DFT results

Crystal	Symmetry	Theory	net spin moment [μ_B/atom]
HgZn3Se4	P-43m	r2SCAN+rVV10	0.00